[r2SCAN] C11b-MoSi2 (112)[1-10] STGB with interstitial H, most energetically favourable site, 1 impurity atom per 0.82 nm²: closest H-Mo separation at the solute atom = 1.89 Å, closest H-Si separation at the solute atom = 2.30 Å, Bader charge on the H solute atom = -0.30 e, Voronoi cell volume of the H solute = 11.3 Å3
[r2SCAN] sigma-9 (114)[1-10] symmetric tilt grain boundary in bcc Mo containing H, most energetically favourable site, 1 impurity atom per 0.84 nm²: closest H-Mo separation at the solute atom = 2.05 Å, Bader charge on the H solute atom = -0.45 e, Voronoi cell volume of the H solute = 10.2 Å3
[r2SCAN] interstitial H at the coincidence interface of tetragonal MoSi2(110) with Ti-terminated TiN(111), most stable site, one solute atom per 0.71 nm², matched at 4:9 surface cells, rotated by 0.1°, TiN strained by 0.9% and 0.6% (remark: an idealized interface, with no sites tried inside the TiN): closest H-Mo separation at the solute atom = 1.81 Å, closest H-Ti separation at the solute atom = 1.90 Å, closest H-N separation at the solute atom = 2.50 Å, Bader charge on the H solute atom = -0.61 e, Voronoi cell volume of the H solute = 8.9 Å3
[r2SCAN] H at the Mo(110)/TiN(111) coincidence interface with N-terminated TiN, most stable site, solute coverage 1 atom per 0.98 nm², 14:13 coincidence cell, 0.8° rotation, TiN strained 0.2% and -2.7% (remark: an idealized interface, with no sites tried inside the TiN): closest H-Mo separation at the solute atom = 1.99 Å, Bader charge on the H solute atom = -0.53 e, Voronoi cell volume of the H solute = 9.0 Å3